When the band of the bend of OH bonded to Si (the highest in wavenumber of 3 such; one mode per cell) at the reacting site before the step O-H* + SiMe2(NMe2)2 → O-SiMe(NMe2)2* + CH4 on amorphous SiO2 with 4.1 OH per nm² (1.5 nm² cell) is calculated with r2SCAN+rVV10 (remark: such values missed their lab check in r2SCAN+rVV10; one small patch, and a learned potential made the glass), the harmonic frequency is 1142 1/cm and the harmonic wavenumber after deuteration (H → D) is 856 1/cm.